Q: What does rev-vdW-DF2 give for the band of the bend of CH bonded to two C and Hf (the 5th highest in wavenumber of 6 such; 2 modes per cell) at the reacting site before the step O-H* + (O)2Hf(C5H5)(NMe2)* → (O)3Hf(C5H5)* + HNMe2 (earlier: HfCp(NMe2)3 binds at O-H and loses NMe2 as HNMe2, then the grafted group loses NMe2 as HNMe2 to another O-H) on amorphous SiO2 with 4.1 OH per nm² (1.5 nm² cell) (remark: not checked against measurements; one small patch, and a learned potential made the glass)?
A: The infrared intensity per cell for polarization perpendicular to the surface is 0.7 km/mol.